1. Hf4TaNb2C7 in Cm: LDA+SOC density of states within about 0.4 eV of the Fermi energy 0.278 states/eV per atom
2. Ga3TeSeS in No. 8: LDA E_f -0.52 eV per atom
3. RbLiSnF6 in No. 149: r2SCAN E_f -2.97 eV per atom
4. TiTa2W8 in No. 12: PBEsol lowest optical-branch frequency at the BZ center (negative for an imaginary mode) 106.5 cm^-1
5. HfZr12Zn3 in No. 123, neutral carbon in an interstitial position, 32-atom cell: PBEsol density of states within about 0.4 eV of the Fermi energy 0.985 states/eV per atom
6. Ir2Rh in P-3m1: PBEsol cell volume per atom 13.9 Å^3/atom
7. Ti3GaO in No. 63, (110) facet, 11.8 Å film: SG4 (remark: doubtful: it includes the strain energy of another functional's geometry) surface energy γ 2.30 J/m^2
8. CoAuSn6 in No. 148: r2SCAN density of states within about 0.4 eV of the Fermi energy 0.491 states/eV per atom